Simulation summary

1. bare W(110) against amorphous Si3N4 having 4.3 NH2 and 4.3 NH sites per nm², initial uptake of bis(tert-butylimido)bis(dimethylamido)molybdenum after the inhibitor acetic acid (100 Pa; a full layer wherever it stays), p_precursor = 10 Pa: transition-state theory on optB88-vdW//r2SCAN+rVV10 (no better than guessing on published processes) (remark: r2SCAN+rVV10 missed its lab check on sticking probabilities; first steps on ideal surfaces, not a film's selectivity; one patch of a glass that a learned potential made; the slab has a lower form; this approach missed its lab check on selectivity; uptake on Si3N4 is rough; uptake on W(110) is rough) log10 of the ratio of the uptake rate on W(110) to that on Si3N4 at 150 °C -63.7, log10 of the ratio of the uptake rate on W(110) to that on Si3N4 at 250 °C -51.8, log10 of the ratio of the uptake rate on W(110) to that on Si3N4 at 350 °C -43.7
2. free-standing Hf0.5Zr0.5O2 slab (parent phase: polar orthorhombic Pca21, orientation: (011), cation layers: 8), polar axis c, Hf and Zr in alternate planes, at -1.5% biaxial strain, bare, faces named by its polarization as cut: r2SCAN on r2SCAN+rVV10 geometries (remark: not checked against measurements) bulk energy difference ΔE (equally strained parent crystal minus unstrained monoclinic P21/c) 78.8 meV per cation
3. Ge, substitutional rhodium dopant, charge state -1, free-carrier scattering neglected, defect concentration 1 × 10²⁰ cm⁻³: PBEsol (partly with r2SCAN force constants) + T-matrix and Boltzmann transport (remark: the same calculation in r2SCAN missed its lab check on dopants that give free carriers; rough, as its electronic state depends on the k-points; the host's gap nearly or wholly closes in this functional; the force constants are rough; sensitive to a small gap between the defect's levels) lattice contribution to the thermal conductivity at 200 K 21.9 W/m·K, lattice contribution to the thermal conductivity at 400 K 14.5 W/m·K, lattice contribution to the thermal conductivity at 600 K 10.9 W/m·K
4. the reaction Ta((CH3)3CN)(N(CH3)2)3* → Ta((CH3)3CN)(CH3NCH2)(N(CH3)2)2* + H* on Si-terminated TaSi2(10-12): rev-vdW-DF2 C–H distance in the transition state, breaking bond 1.58 Å, modulus of the imaginary harmonic frequency of the transition structure on a rigid slab 1049 cm⁻¹, net Bader charge on the adsorbate in the activated complex -0.79 e, ZPE(TS) − ZPE(reactant state) -0.20 eV
5. CaF2 in Fm-3m, interstitial B: DD-RSH-CAM (remark: a lower state may be missing; the host's gap may be too wide; this method missed its lab check) (1+/3+) transition level above the valence band 8.82 eV, (1+/3+) transition level below the conduction band 4.52 eV, (0/1+) donor level above the valence band 9.51 eV, donor ionization energy (0/1+) 3.83 eV, acceptor ionization energy (1-/0) 10.00 eV, (1-/0) acceptor level below the conduction band 3.34 eV
6. amorphous Si3N4 surface with 4.3 NH2 nm⁻² and 4.3 NH nm⁻², reaction Co(CO)3(NO) → Co(CO)2(NO)* + CO, supercell area of 1.16 nm²: ωB97M-V//r2SCAN+rVV10 (remark: r2SCAN+rVV10 missed its lab check on barriers; its edge-sharing tetrahedra may be unusually reactive; its electronic state is in doubt; one patch of a glass that a learned potential made; the adsorbed and transition states count from slightly different forms of the surface; the slab has a lower form) activation barrier from the adsorbed state 0.95 eV
7. single Cu atom on freestanding 1T-HfS2 monolayer with one S vacancy in the top S layer: RPBE on r2SCAN+rVV10 geometries (remark: the same calculation in r2SCAN+rVV10 missed its lab check) binding energy at the global-minimum site with respect to the free atom, positive if bound 2.73 eV, ETS (through-sheet penetration, free atom = 0) -0.85 eV, energy change from an adatom on the pristine sheet to the most stable site -0.77 eV, energy at the top of the pass-through path measured from the adatom state on the pristine monolayer 1.12 eV
8. the gas-phase dissociative electron attachment e⁻ + Ta(OH)2 → Ta(OH) + OH⁻: r2SCAN-D4//ωB97X-D3(BJ) (remark: not checked against measurements; a ground state's spin is unsure) Eth (thermochemical, 0 K) 4.45 eV
9. H-terminated Si(111), reaction SnCl4(g) + H* → SnCl3* + HCl(g) (exchange with a surface group; the two bonds swap partners) at a surface Si atom, simulation cell of area 1.15 nm²: HSE06-D3(BJ)//r2SCAN+rVV10 with a ωB97M-V cluster correction (remark: not checked against measurements; other bonds change too) reaction energy with reactants and products at infinite separation -0.36 eV, relative energy of the adsorbed product state before desorption (separated reactants = 0) -0.61 eV, gaseous product desorption energy 0.25 eV
10. Si3N4 on the polar faces of Al0.25Ga0.75N, Si atom (bonded to 4 N at 1.72 to 1.94 Å; 0.0 Å from the defect's centre; 0.6 Å into the amorphous Si3N4 from the interface at the N face (000-1) of Al0.25Ga0.75N) at a Si dangling bond (backed by three N) (charge +1; 0.6 Å into the amorphous Si3N4 from the interface at the N face (000-1) of Al0.25Ga0.75N) in a stack: HSE06 (remark: one small model of the interface) ground-state Si partial charge from intrinsic atomic orbitals 1.46 e
11. t-ZrO2:Ga (P42/nmc) with 6.25% Ga on the cation sublattice and 1.56% charge-compensating V_O on the O sublattice, epitaxially strained to the (001) plane of the polar phase at -3% biaxial strain, in its own lowest-energy orientation, single Zr30Ga2O63 SQS: LDA (remark: the same calculation in r2SCAN+rVV10 missed its lab check) average clamped static dielectric constant 32.6, static ε33^S/ε0 (axis 3 along both the film normal and the fourfold axis) 19.9, smallest principal static relative permittivity, strain-clamped 19.9, intermediate principal static dielectric constant (strain-clamped) 35.8, largest principal low-frequency dielectric constant, clamped (fixed strain) 42.0
12. t-HfO2 (112) slab in vacuum (P42/nmc, 8 cation layers), O exchanged for NH on both surfaces at 1 per 36 Å² each, indexed to lattice parameters 3.6, 3.6 and 5.2 Å: r2SCAN+rVV10 (remark: not checked against measurements; it may have no barrier to the lower form; only metastable) γ_surf (mean of both faces, relative to the crystal and free NH3 and H2O at 0 K) 2.46 J m⁻², energy with respect to the bulk monoclinic (P21/c) phase and isolated NH3 and H2O molecules at 0 K 825.5 meV per cation, ΔE_rxn of the bare slab with NH3, evolving H2O, per O exchanged for NH (negative if exothermic) 0.844 eV, E_rel with respect to the lowest minimum located for this film 52 meV per cation